Compound, Case, Method, Remark, N 1s BE shift (reference: N attached to N and 2 H in N2H4 vapor) [eV]
"hydroxylated α-cristobalite SiO2(101) (single silanols, 4.9 OH/nm²)", "N atom (in C6H19HfN4; bonded to H, N and Hf; accepting an H bond from O) of the adsorbed product of the step O-Hf(NEtMe)3* + N2H4 → O-Hf(NEtMe)2(NHNH2)* + HNEtMe (earlier: Hf(NEtMe)4 binds at O-H and loses NEtMe as HNEtMe), surface concentration Γ = 0.61 nm⁻²", PBEsol ΔSCF on r2SCAN+rVV10 geometries, not checked against measurements; the product may have lower forms, -1.42